DFT results

We ran r2SCAN+rVV10 on a free-standing HfO2 slab (parent phase: polar orthorhombic Pca21, orientation: (111), cation layers: 5) (polar axis [001], coverage of 4 H2O per 45 Å² on each face, with 1 H⁺ per 45 Å² shifted from the positive face to the negative face) (remark: the same calculation in HSE06 missed its lab check; some molecules are loosely bound and turn easily; sensitive to the arrangement of H; the k-mesh can miss a band edge) and found that its ionisation energy (from the bulk band edge, polarization's positive face) is 6.23 eV and its ionisation energy (from the bulk band edge, polarization's negative face) is 5.23 eV. When Al/Sc-terminated Al3Sc(111) with an adlayer of H atoms (A = 1.16 nm²) is calculated with rev-vdW-DF2 (remark: not checked against measurements; the surface itself rearranges; at best metastable in rev-vdW-DF2), the mean formation energy per adsorbate (20.7 per nm², against H2(g)) is -0.07 eV. We ran r2SCAN+rVV10 on Bi6/Mo(110) (lowest in energy among the heaped or upright isomers) and found that its shortest Bi-Bi distance within the cluster is 2.84 Å, its shortest distance to a surface Mo atom is 2.76 Å, its net Bader charge on the cluster is -0.84 e, its net Hirshfeld spin moment on the cluster is 0.0 μB and its adhesion energy against the free cluster frozen in this shape (positive if bound) is 12.59 eV. We ran LAK on r2SCAN geometries on hafnium-doped R3m InGaZnO4 with a dopant concentration of 1.4×10²¹ cm⁻³ (11.1% of the gallium sites) (Ga/Zn layer-ordered crystal, periodic neutral dopants, pristine r2SCAN cell, no SOC) (remark: not checked against measurements) and found that its shift of the valence band edge on doping (aligned at the host's cores) is -0.059 eV, its spectral weight kept by the valence band edge is 96 %, its share of the valence band edge on Hf is 0.3 %, its shift of the conduction band edge on doping (aligned at the host's cores) is 0.048 eV, its spectral weight kept by the conduction band edge is 98 % and its share of the conduction band edge on Hf is 1.2 %. We ran B2GP-PLYP-D3(BJ)//ωB97X-D3(BJ) on the gas-phase dissociation TiF4(CO) → TiF4 + CO (remark: not checked against measurements) and found that its bond dissociation energy at 0 K is 0.15 eV. We ran rev-vdW-DF2//r2SCAN+rVV10 on the reaction O-H* + MoO2(acac)2 → O-MoO(OH)(acac)2* (MoO2(acac)2 = bis(acetylacetonato)dioxomolybdenum) on amorphous TiO2 with 4.1 OH per nm² (1.46 nm² cell) (remark: r2SCAN+rVV10 missed its lab check on barriers; a higher saddle may lie on the way; a lower path may exist; one patch of a glass that a learned potential made) and found that its transition-state energy (relative to the separated reactants) is -0.31 eV. When an O atom (bonded to 4 Zn; 3.06 Å from the defect) at an O vacancy (charge 0; the missing O was bonded to 1 Ga and 3 Zn; nearest metals Zn at 1.5 Å, Zn at 1.6 Å, Zn at 1.9 Å, Ga at 2.6 Å and Zn at 3.1 Å) in a-InGaZnO (In:Ga:Zn = 1:3:6) is calculated with LAK on r2SCAN geometries (remark: such values missed their lab check; a learned potential made the glass; includes a lasting rearrangement of the glass), the quadrupole coupling C_Q of ¹⁷O is -2.22 MHz. When the gas-phase dissociative electron attachment e⁻ + GeMeBr3 → GeBr3⁻ + CH3 is calculated with B2GP-PLYP-D3(BJ)//ωB97X-D3(BJ) (remark: not checked against measurements), the thermochemical threshold energy at 0 K is -0.64 eV. We ran r2SCAN+rVV10//rev-vdW-DF2 on adsorbed cyclo-C(CH2CH3)CH2CH2CH2CH2 on the (10-15) surface of ruthenium (remark: the same calculation in rev-vdW-DF2 missed its lab check) and found that its formation energy (against CH4(g) and H2(g)) is 4.21 eV. When the reaction IrO(acac)* → Ir(acac)* + O* on Ir(211) (acac: acetylacetonate) is calculated with optB88-vdW//rev-vdW-DF2 (remark: this method puts whole depositions too far uphill), the reaction energy (each species adsorbed separately) is -0.40 eV. When the gas-phase reaction LiCp → Li + Cp is calculated with CCSD(T)//PBE0-D3(BJ) (remark: not checked against measurements), the bond dissociation enthalpy at 298 K is 360.4 kJ/mol. We ran r2SCAN+rVV10 on H2O adsorbed on GaN(0001), with OH on three in four of the top Ga atoms and H2O on the rest (intact molecule, surface coverage 0.95 nm^-2) (remark: the slab has an unscreened polarization field; the surface is metastable, as it has a lower form; a bond of the surface opens) and found that its deformation energy of the surface is 0.85 eV, its deformation energy of the adsorbate is 0.06 eV, its interaction energy of the deformed adsorbate and surface is -1.73 eV, its nonlocal dispersion term of the adsorption energy is -0.11 eV, its zero-point energy change on adsorption is 0.14 eV and its highest harmonic wavenumber of the adsorbate is 3300 cm-1.